{"compound": "bare TiN(100)", "system": "reaction [C4H3S]* + Mo(CO)6 → [C4H3S]Mo(CO)5* + CO at a full inhibitor layer of thiophene (bound by thiophene → C4H3S* + ½ H2; 3.9 per nm²), 1.78 nm² cell, gas at 10 Pa", "method": "transition-state theory on rev-vdW-DF2//r2SCAN+rVV10", "remark": "not checked against measurements; other bonds change too; with estimated vibrations", "log10 of the reverse rate constant in s⁻¹ at 250 °C": 12.8}
{"compound": "clean Cu(111)", "system": "reaction CH3O3S* → CH3O2S* + O* at a full inhibitor layer of methanesulfonic acid (bound by MeSO3H → CH3SO3* + ½ H2; 5.4 per nm²), slab cell with a surface area of 1.48 nm²", "method": "transition-state theory on r2SCAN+rVV10", "remark": "this method missed its lab check on layers' densities and losses; other bonds change too; the products may lie far above their lowest places; with estimated vibrations", "log10 of the reverse rate constant in s⁻¹ at 250 °C": 3.7}
{"compound": "OH-terminated a-MoO3 (4.1 OH/nm²) as a model for molybdenum native oxide", "system": "reaction [C2H5O]* + HfCl4 → Cl* + [C2H5O]HfCl3 at a full inhibitor layer of ethanol (bound by EtOH + OH* → C2H5O* + H2O; 3.4 per nm²), 10 Pa gas pressure, 1.46 nm² cell", "method": "transition-state theory on ωB97M-V//r2SCAN+rVV10", "remark": "not checked against measurements; from a constrained structure, not a true saddle; one patch of a glass that a learned potential made; with estimated vibrations", "log10 of the reverse rate constant in s⁻¹ at 250 °C": 9.4, "base-10 logarithm of the reactive sticking coefficient, 250 °C": -0.1}
{"compound": "amorphous HfO2 with 6.7 OH/nm²", "system": "reaction Hf(NEtMe)4 → HfC12H32N4(H)* (in which the surface's O-H bond parts, with what it took from the surface in brackets; Hf(NEtMe)4 = tetrakis(ethylmethylamido)hafnium) at a full inhibitor layer of butanethiol (bound by BuSH + OH* → C4H9S* + H2O; 3.3 per nm²), 10 Pa gas pressure, 1.19 nm² cell", "method": "transition-state theory on optB88-vdW//r2SCAN+rVV10", "remark": "not checked against measurements; from a constrained structure, not a true saddle; one patch of a glass that a learned potential made; the top may be a constrained point on the way into the layer; with estimated vibrations", "log10 of the reverse rate constant in s⁻¹ at 250 °C": 0.9}
{"compound": "clean Mo(110)", "system": "reaction C2F3O* + H2 → C2HF3O + H* at a full inhibitor layer of CF3COOH (bound by CF3COOH → C2OF3* + O* + ½ H2; 3.9 per nm²), 10 Pa gas pressure, 1.54 nm² cell", "method": "transition-state theory on r2SCAN+rVV10", "remark": "this method missed its lab check on layers' densities and losses; a lower path may exist", "log10 of the reverse rate constant in s⁻¹ at 250 °C": 6.5, "base-10 logarithm of the reactive sticking coefficient, 250 °C": -10.9}
{"compound": "amorphous WO3 with 4.1 OH per nm² (a model of tungsten's native oxide), carrying the product of O-H* + MoCp2H2 → O-MoH2(C5H5)* + CpH", "system": "reaction MoH2(C5H5)* + H2 → MoH3(C5H5)* + H* (with that H on an atom that held the fragment), 10 Pa gas pressure, 1.46 nm² cell", "method": "transition-state theory on optB88-vdW//r2SCAN+rVV10", "remark": "not checked against measurements; a higher saddle may lie on the way; an unconfirmed saddle; its electronic state is in doubt; one patch of a glass that a learned potential made", "log10 of the reverse rate constant in s⁻¹ at 250 °C": 4.8}
{"compound": "clean Rh(111)", "system": "reaction RuO4 → RuO3* + O*, 10 Pa gas pressure, 0.99 nm² cell", "method": "transition-state theory on optB88-vdW//r2SCAN+rVV10", "remark": "r2SCAN+rVV10 missed its lab check on sticking probabilities; a higher saddle may lie on the way; a lower path may exist; its electronic state is in doubt; r2SCAN+rVV10's magnetism here may be an artefact", "log10 of the reverse rate constant in s⁻¹ at 250 °C": 4.8, "base-10 logarithm of the reactive sticking coefficient, 250 °C": 0.0}
{"compound": "clean C54-TiSi2(001) surface", "system": "reaction MoCl5 → MoCl4* + Cl* at a full inhibitor layer of bis(dimethylamino)dimethylsilane (bound by SiMe2(NMe2)2 → SiC4H12N* + C2H6N*; 1.3 per nm²), 10 Pa gas pressure, 1.57 nm² cell", "method": "transition-state theory on rev-vdW-DF2//r2SCAN+rVV10", "remark": "not checked against measurements; from a constrained structure, not a true saddle; other bonds change too; the inhibitors move aside, over an unknown barrier; the slab has a lower form; with estimated vibrations", "log10 of the reverse rate constant in s⁻¹ at 400 °C": 11.8}
{"compound": "bare Ru(0001)", "system": "reaction C7H5O* + H2 → benzaldehyde + H* at a full inhibitor layer of benzaldehyde (bound by benzaldehyde → C7H5O* + ½ H2; 2.5 per nm²), 1.57 nm² cell, gas at 10 Pa", "method": "transition-state theory on optB88-vdW//r2SCAN+rVV10", "remark": "r2SCAN+rVV10 missed its lab check on layers' densities and losses", "log10 of the reverse rate constant in s⁻¹ at 250 °C": 6.0, "Arrhenius activation energy for product desorption into the gas phase at 250 °C [eV]": 2.63, "log10(k_des/s⁻¹) of the gaseous product at 250 °C": -5.3, "base-10 logarithm of the reactive sticking coefficient, 250 °C": -15.5}
{"compound": "β-Si3N4(0001) surface with 6.0 Cl atoms and 6.0 NH groups per nm²", "system": "reaction MoF6 → MoF5(Cl)* + F* (in which the surface's Si-Cl bond parts, with what it took from the surface in brackets), 10 Pa gas pressure, 1.50 nm² cell", "method": "transition-state theory on r2SCAN+rVV10", "remark": "this method missed its lab check on sticking probabilities; a product has no bond to the surface, and might desorb", "log10 of the reverse rate constant in s⁻¹ at 250 °C": -9.6}
{"compound": "native copper oxide modeled as Cu2O(100) with 5.6 bridging OH nm⁻²", "system": "reaction Ru(cymene)(chd) → C16H21Ru* + H* (by C-H scission, and then H2O leaves to the gas, taking the surface's OH with it; Ru(cymene)(chd) = (1,3-cyclohexadiene)(p-cymene)ruthenium), 10 Pa gas pressure, 1.43 nm² cell", "method": "transition-state theory on r2SCAN+rVV10", "remark": "this method missed its lab check on sticking probabilities; a lower path may exist", "log10 of the reverse rate constant in s⁻¹ at 250 °C": 12.0, "base-10 logarithm of the reactive sticking coefficient, 250 °C": -7.7}
{"compound": "clean W(110)", "system": "reaction HfCp(NMe2)3 → C11H22HfN3* + H* (by C-H scission; HfCp(NMe2)3 = (cyclopentadienyl)tris(dimethylamido)hafnium) at a full inhibitor layer of aniline (bound by aniline → C6H6N* + ½ H2; 2.7 per nm²), less one molecule per cell,, 10 Pa gas pressure, 1.48 nm² cell", "method": "transition-state theory on rev-vdW-DF2//r2SCAN+rVV10", "remark": "not checked against measurements; an unconfirmed saddle; with estimated vibrations", "log10 of the reverse rate constant in s⁻¹ at 250 °C": 2.4, "base-10 logarithm of the reactive sticking coefficient, 250 °C": -3.2}
{"compound": "amorphous SiO2 with 4.1 OH per nm²", "system": "reaction O-H* + Cu(hfac)2 → O-Cu(hfac)* + Hhfac (Cu(hfac)2 = bis(hexafluoroacetylacetonato)copper) at a full inhibitor layer of (dimethylamino)trimethylsilane (bound by SiMe3(NMe2) + H* → SiC3H9* + C2H7N; 2.8 per nm²), 1.45 nm² cell, gas at 10 Pa", "method": "transition-state theory on r2SCAN+rVV10", "remark": "not checked against measurements; one patch of a glass that a learned potential made; the slab has a lower form; with estimated vibrations", "log10 of the reverse rate constant in s⁻¹ at 250 °C": 11.6, "base-10 logarithm of the reactive sticking coefficient, 250 °C": -19.0}
{"compound": "amorphous Al2O3 with 7.2 OH per nm²", "system": "reaction [C6H5N]H* + MoO2(acac)2 → [C6H5N]MoO2(acac)* + Hacac (MoO2(acac)2 = bis(acetylacetonato)dioxomolybdenum) at a full inhibitor layer of aniline (bound by aniline + OH* → C6H6N* + H2O; 4.5 per nm²), less one molecule per cell,, 1.11 nm² cell, gas at 10 Pa", "method": "transition-state theory on rev-vdW-DF2//r2SCAN+rVV10", "remark": "not checked against measurements; one patch of a glass that a learned potential made; the slab has a lower form; with estimated vibrations", "log10 of the reverse rate constant in s⁻¹ at 250 °C": -0.8, "base-10 logarithm of the reactive sticking coefficient, 250 °C": -17.6}
{"compound": "hydroxylated wurtzite ZnO(0001) (5.6 bridging OH/nm²)", "system": "reaction Ru(tmm)(CO)3 → RuC7H6O3* (in which the surface's O-H bond parts; Ru(tmm)(CO)3 = tricarbonyl(trimethylenemethane)ruthenium) at a full inhibitor layer of (dimethylamino)trimethylsilane (bound by SiMe3(NMe2) + H* → SiC3H9* + C2H7N; 2.8 per nm²), less one molecule per cell,, 10 Pa gas pressure, 1.44 nm² cell", "method": "transition-state theory on r2SCAN+rVV10", "remark": "not checked against measurements; other bonds change too; the polar slab has an unscreened field; with estimated vibrations", "log10 of the reverse rate constant in s⁻¹ at 250 °C": 4.1}
{"compound": "amorphous Ta2O5 with 4.7 OH/nm²", "system": "reaction O-H* + Ru(cymene)(chd) → O-Ru(cymene)(chd·H)* (Ru(cymene)(chd) = (1,3-cyclohexadiene)(p-cymene)ruthenium), 10 Pa gas pressure, 1.27 nm² cell", "method": "transition-state theory on r2SCAN+rVV10", "remark": "this method missed its lab check on sticking probabilities; a lower path may exist; one patch of a glass that a learned potential made; other bonds change too; the slab has a lower form", "log10 of the reverse rate constant in s⁻¹ at 250 °C": 9.0}